Relaxed structures from a DFT study of Al(CH3CH(CH2)CH3)Br adsorbed on Al-terminated D023-ZrAl3(110)

They can include metastable forms and reference structures, such as a clean host or a free molecule. Learned potentials proposed many of the starting structures, and made any amorphous part.

A slab (Al67BrC4H9Zr18), relaxed in rev-vdW-DF2 with the first 48 atoms held:
99
Lattice="12.1265 0 0 -0.2084 12.1247 0 0 0 27.5" pbc="T T F"
Al 6.063 0 6
Al 0.993 1.01 6
Al 8.05 2.021 6
Al 2.979 3.031 6
Al 10.036 4.042 6
Al 4.966 5.052 6
Al -0.104 6.062 6
Al 6.952 7.073 6
Al 1.882 8.083 6
Al 8.938 9.094 6
Al 3.869 10.104 6
Al 10.925 11.114 6
Al 3.529 0.505 7.417
Zr 10.662 1.439 7.417
Zr 5.437 2.602 7.417
Al 0.444 3.537 7.417
Al 7.502 4.546 7.417
Zr 2.508 5.481 7.417
Zr 9.41 6.644 7.417
Al 4.416 7.579 7.417
Al 11.474 8.588 7.417
Zr 6.481 9.523 7.417
Zr 1.256 10.685 7.417
Al 8.389 11.62 7.417
Al 6.063 0 8.834
Al 0.993 1.01 8.834
Al 8.05 2.021 8.834
Al 2.979 3.031 8.834
Al 10.036 4.042 8.834
Al 4.966 5.052 8.834
Al -0.104 6.062 8.834
Al 6.952 7.073 8.834
Al 1.882 8.083 8.834
Al 8.938 9.094 8.834
Al 3.869 10.104 8.834
Al 10.925 11.114 8.834
Zr 3.451 0.581 10.25
Al 10.584 1.516 10.25
Al 5.515 2.525 10.25
Zr 0.522 3.46 10.25
Zr 7.423 4.623 10.25
Al 2.43 5.558 10.25
Al 9.488 6.567 10.25
Zr 4.495 7.502 10.25
Zr 11.396 8.665 10.25
Al 6.403 9.599 10.25
Al 1.334 10.608 10.25
Zr 8.467 11.543 10.25
Al 6.061 -0.001 11.586
Al 8.051 2.019 11.583
Al 10.039 4.045 11.583
Al 12.021 6.051 11.608
Al 1.874 8.084 11.571
Al 3.868 10.107 11.586
Al 1.005 1.024 11.724
Al 2.962 3.02 11.721
Al 4.976 5.066 11.714
Al 6.944 7.065 11.707
Al 8.964 9.11 11.745
Al 10.913 11.101 11.721
Zr 2.503 5.499 13.045
Zr 10.651 1.44 13.06
Zr 5.439 2.592 13.05
Zr 9.426 6.609 13.069
Zr 6.481 9.524 13.059
Zr 1.265 10.684 13.05
Al 11.446 8.622 13.341
Al 3.461 0.575 13.423
Al 0.486 3.511 13.425
Al 7.411 4.603 13.37
Al 4.463 7.531 13.369
Al 8.457 11.553 13.408
Al 8.038 2.007 14.235
Al 10.006 3.993 14.222
Al 1.919 8.103 14.216
Al 3.874 10.116 14.239
Al 5.854 12.123 14.242
Al -0.03 6.1 14.363
Al 2.96 3.036 14.548
Al 4.959 5.068 14.536
Al 6.896 7.099 14.512
Al 0.997 1.027 14.551
Al 8.943 9.086 14.594
Al 10.915 11.073 14.558
Al 9.495 6.376 15.867
H 7.49 4.218 16.515
Br 11.815 6.394 16.895
H 9.843 3.647 17.237
C 8.339 5.983 17.443
H 7.463 6.66 17.39
C 7.847 4.523 17.522
H 8.647 2.527 17.927
C 8.981 3.577 17.923
H 5.821 5.024 18.168
H 8.87 6.253 18.375
H 6.295 3.341 18.512
C 6.659 4.38 18.479
H 9.349 3.822 18.934
H 6.948 4.673 19.501

A slab (Al67BrC4H9Zr18), relaxed in rev-vdW-DF2 with the first 48 atoms held:
99
Lattice="12.1265 0 0 -0.2084 12.1247 0 0 0 27.5" pbc="T T F"
Al 6.063 0 6
Al 0.993 1.01 6
Al 8.05 2.021 6
Al 2.979 3.031 6
Al 10.036 4.042 6
Al 4.966 5.052 6
Al -0.104 6.062 6
Al 6.952 7.073 6
Al 1.882 8.083 6
Al 8.938 9.094 6
Al 3.869 10.104 6
Al 10.925 11.114 6
Al 3.529 0.505 7.417
Zr 10.662 1.439 7.417
Zr 5.437 2.602 7.417
Al 0.444 3.537 7.417
Al 7.502 4.546 7.417
Zr 2.508 5.481 7.417
Zr 9.41 6.644 7.417
Al 4.416 7.579 7.417
Al 11.474 8.588 7.417
Zr 6.481 9.523 7.417
Zr 1.256 10.685 7.417
Al 8.389 11.62 7.417
Al 6.063 0 8.834
Al 0.993 1.01 8.834
Al 8.05 2.021 8.834
Al 2.979 3.031 8.834
Al 10.036 4.042 8.834
Al 4.966 5.052 8.834
Al -0.104 6.062 8.834
Al 6.952 7.073 8.834
Al 1.882 8.083 8.834
Al 8.938 9.094 8.834
Al 3.869 10.104 8.834
Al 10.925 11.114 8.834
Zr 3.451 0.581 10.25
Al 10.584 1.516 10.25
Al 5.515 2.525 10.25
Zr 0.522 3.46 10.25
Zr 7.423 4.623 10.25
Al 2.43 5.558 10.25
Al 9.488 6.567 10.25
Zr 4.495 7.502 10.25
Zr 11.396 8.665 10.25
Al 6.403 9.599 10.25
Al 1.334 10.608 10.25
Zr 8.467 11.543 10.25
Al 8.044 2.021 11.588
Al 10.037 4.043 11.586
Al -0.102 6.059 11.589
Al 1.893 8.078 11.587
Al 3.87 10.117 11.556
Al 5.849 12.12 11.59
Al 1.012 1.031 11.723
Al 2.966 3.016 11.728
Al 4.978 5.058 11.72
Al 6.931 7.05 11.741
Al 8.946 9.101 11.705
Al 10.924 11.115 11.69
Zr 10.654 1.458 13.045
Zr 1.268 10.674 13.044
Zr 5.446 2.587 13.06
Zr 2.497 5.482 13.053
Zr 9.412 6.643 13.062
Zr 6.461 9.531 13.069
Al 3.475 0.556 13.418
Al 0.508 3.475 13.414
Al 7.449 4.581 13.373
Al 4.468 7.497 13.356
Al 11.402 8.66 13.436
Al 8.483 11.536 13.37
Al 6.094 0.014 14.237
Al 8.057 2.014 14.244
Al 10.037 4.051 14.243
Al 12.017 6.064 14.243
Al 1.867 8.072 14.239
Al 3.819 10.087 14.187
Al 4.985 5.061 14.548
Al 10.95 11.144 14.479
Al 1.008 1.024 14.55
Al 2.97 3.015 14.556
Al 6.976 7 14.561
Al 8.95 9.054 14.623
Al 6.271 9.444 15.862
H 3.657 10.92 16.551
Br 8.533 9.602 17.083
H 4.301 8.519 17.16
H 5.787 12.047 17.223
C 4.963 9.384 17.361
C 4.117 10.658 17.535
H 4.593 0.645 18.044
C 4.98 11.849 17.953
H 2.302 9.626 18.168
H 5.491 9.158 18.306
C 2.954 10.446 18.507
H 2.339 11.355 18.6
H 5.465 11.652 18.923
H 3.333 10.185 19.508

A slab (Al67BrC4H9Zr18), relaxed in rev-vdW-DF2 with the first 48 atoms held:
99
Lattice="12.1265 0 0 -0.2084 12.1247 0 0 0 27.5" pbc="T T F"
Al 6.063 0 6
Al 0.993 1.01 6
Al 8.05 2.021 6
Al 2.979 3.031 6
Al 10.036 4.042 6
Al 4.966 5.052 6
Al -0.104 6.062 6
Al 6.952 7.073 6
Al 1.882 8.083 6
Al 8.938 9.094 6
Al 3.869 10.104 6
Al 10.925 11.114 6
Al 3.529 0.505 7.417
Zr 10.662 1.439 7.417
Zr 5.437 2.602 7.417
Al 0.444 3.537 7.417
Al 7.502 4.546 7.417
Zr 2.508 5.481 7.417
Zr 9.41 6.644 7.417
Al 4.416 7.579 7.417
Al 11.474 8.588 7.417
Zr 6.481 9.523 7.417
Zr 1.256 10.685 7.417
Al 8.389 11.62 7.417
Al 6.063 0 8.834
Al 0.993 1.01 8.834
Al 8.05 2.021 8.834
Al 2.979 3.031 8.834
Al 10.036 4.042 8.834
Al 4.966 5.052 8.834
Al -0.104 6.062 8.834
Al 6.952 7.073 8.834
Al 1.882 8.083 8.834
Al 8.938 9.094 8.834
Al 3.869 10.104 8.834
Al 10.925 11.114 8.834
Zr 3.451 0.581 10.25
Al 10.584 1.516 10.25
Al 5.515 2.525 10.25
Zr 0.522 3.46 10.25
Zr 7.423 4.623 10.25
Al 2.43 5.558 10.25
Al 9.488 6.567 10.25
Zr 4.495 7.502 10.25
Zr 11.396 8.665 10.25
Al 6.403 9.599 10.25
Al 1.334 10.608 10.25
Zr 8.467 11.543 10.25
Al 8.051 2.034 11.556
Al 10.032 4.035 11.602
Al 12.016 6.062 11.587
Al 1.883 8.085 11.586
Al 3.87 10.101 11.59
Al 5.865 12.121 11.586
Al 1.002 1.018 11.705
Al 2.979 3.033 11.688
Al 4.984 5.072 11.721
Al 6.939 7.057 11.726
Al 8.95 9.098 11.717
Al 10.906 11.093 11.732
Zr 5.449 2.592 13.047
Zr 2.499 5.5 13.044
Zr 6.468 9.524 13.05
Zr 10.644 1.447 13.07
Zr 9.418 6.627 13.061
Zr 1.257 10.685 13.064
Al 3.456 0.577 13.434
Al 0.536 3.455 13.36
Al 7.447 4.598 13.429
Al 4.477 7.519 13.409
Al 11.42 8.624 13.384
Al 8.438 11.539 13.356
Al 7.996 2.001 14.186
Al -0.097 6.054 14.245
Al 1.883 8.092 14.244
Al 3.863 10.105 14.246
Al 5.838 12.111 14.239
Al 10.061 4.058 14.258
Al 3.001 3.062 14.475
Al 4.975 5.071 14.546
Al 8.952 9.103 14.536
Al 10.942 11.059 14.542
Al 1.005 0.972 14.62
Al 6.939 7.062 14.552
Al 10.48 1.464 15.861
H 8.101 11.655 16.567
Br 0.618 1.541 17.08
H 8.36 2.078 17.138
C 9.172 1.357 17.359
H 10.307 11.062 17.627
C 8.361 12.075 17.561
H 6.526 0.651 17.891
C 9.374 11.131 18.212
H 9.633 1.709 18.301
H 8.967 10.112 18.307
C 7.275 0.007 18.379
H 6.627 11.129 18.502
H 9.642 11.487 19.22
H 7.469 0.42 19.383

A slab (Al67BrC4H9Zr18), relaxed in rev-vdW-DF2 with the first 48 atoms held:
99
Lattice="12.1265 0 0 -0.2084 12.1247 0 0 0 27.5" pbc="T T F"
Al 6.063 0 6
Al 0.993 1.01 6
Al 8.05 2.021 6
Al 2.979 3.031 6
Al 10.036 4.042 6
Al 4.966 5.052 6
Al -0.104 6.062 6
Al 6.952 7.073 6
Al 1.882 8.083 6
Al 8.938 9.094 6
Al 3.869 10.104 6
Al 10.925 11.114 6
Al 3.529 0.505 7.417
Zr 10.662 1.439 7.417
Zr 5.437 2.602 7.417
Al 0.444 3.537 7.417
Al 7.502 4.546 7.417
Zr 2.508 5.481 7.417
Zr 9.41 6.644 7.417
Al 4.416 7.579 7.417
Al 11.474 8.588 7.417
Zr 6.481 9.523 7.417
Zr 1.256 10.685 7.417
Al 8.389 11.62 7.417
Al 6.063 0 8.834
Al 0.993 1.01 8.834
Al 8.05 2.021 8.834
Al 2.979 3.031 8.834
Al 10.036 4.042 8.834
Al 4.966 5.052 8.834
Al -0.104 6.062 8.834
Al 6.952 7.073 8.834
Al 1.882 8.083 8.834
Al 8.938 9.094 8.834
Al 3.869 10.104 8.834
Al 10.925 11.114 8.834
Zr 3.451 0.581 10.25
Al 10.584 1.516 10.25
Al 5.515 2.525 10.25
Zr 0.522 3.46 10.25
Zr 7.423 4.623 10.25
Al 2.43 5.558 10.25
Al 9.488 6.567 10.25
Zr 4.495 7.502 10.25
Zr 11.396 8.665 10.25
Al 6.403 9.599 10.25
Al 1.334 10.608 10.25
Zr 8.467 11.543 10.25
Al 6.059 0.002 11.589
Al 8.044 2.031 11.587
Al 10.049 4.044 11.556
Al 12.017 6.056 11.591
Al 1.882 8.077 11.588
Al 3.87 10.105 11.586
Al 1.014 1.029 11.722
Al 2.964 3.018 11.728
Al 4.971 5.064 11.72
Al 6.929 7.051 11.74
Al 8.946 9.101 11.706
Al 10.926 11.113 11.69
Zr 10.65 1.45 13.043
Zr 1.274 10.677 13.045
Zr 5.438 2.591 13.053
Zr 2.492 5.489 13.06
Zr 9.418 6.623 13.069
Zr 6.48 9.525 13.062
Al 3.465 0.568 13.414
Al 0.495 3.484 13.418
Al 7.418 4.596 13.357
Al 4.451 7.527 13.372
Al 11.388 8.679 13.37
Al 8.462 11.549 13.437
Al 8.038 2.004 14.239
Al 10.02 3.99 14.187
Al -0.092 6.093 14.24
Al 1.874 8.09 14.245
Al 3.877 10.105 14.243
Al 5.856 12.119 14.243
Al 4.974 5.071 14.548
Al 10.954 11.139 14.479
Al 1.006 1.026 14.55
Al 2.963 3.021 14.556
Al 6.878 7.096 14.559
Al 8.899 9.103 14.624
Al 9.327 6.429 15.862
H 10.769 3.797 16.533
H 8.372 4.471 17.146
Br 9.457 8.69 17.084
H 11.925 5.894 17.255
C 9.25 5.115 17.355
C 10.506 4.243 17.523
C 11.709 5.076 17.966
H 9.437 2.433 18.109
H 0.492 4.462 18.05
H 9.031 5.639 18.303
C 10.264 3.064 18.469
H 11.162 2.432 18.559
H 11.514 5.543 18.946
H 9.999 3.427 19.475
